Computed values

Task: estimate the r2SCAN result for oxygen interstitial near the interface between orthorhombic Hf0.5Zr0.5O2(100) and amorphous SiO2 (1.3 Å into amorphous SiO2 from interface 1, bonded to 1 O + 1 Si at charge 0 and to 1 Hf + 1 Si at charge -2) (remark: one site in one model; a metastable level in HSE06; the same calculation in HSE06 missed its lab check).
Answer: transition level above valence band of orthorhombic Hf0.5Zr0.5O2 (0/-1) 1.76 eV and transition level above valence band of orthorhombic Hf0.5Zr0.5O2 (-1/-2) 0.83 eV